DFT results

Ti3Cr2N5 (C2/m); PET-OMat-S (machine-learned potential); E_form: -1.24 eV atom⁻¹
Ru2PAs (Pmc21); DFT (PBE); E_form: -0.39 eV atom⁻¹
Ca4SiBr4 (P-43m); DFT-LDA; E_form: -1.49 eV atom⁻¹
ordered Ba0.5Sr0.5Hf0.5Zr0.5O3 (No. 82); DFT (PBE); E_form: -3.35 eV atom⁻¹
HgPb2SnS4 (No. 10); SevenNet-0 (machine-learned potential); E_form: -0.35 eV atom⁻¹
Fe2CoNi2 (No. 139); r2SCAN meta-GGA (remark: doubtful: it includes the strain energy of another functional's geometry); E_form: -0.01 eV atom⁻¹
ordered In0.8Ga0.2P0.4As0.6 (No. 160); DFT (PBEsol); E_form: -0.19 eV atom⁻¹
Al4B2O (No. 8); MACE-MPA-0 (machine-learned potential); E_form: -0.39 eV atom⁻¹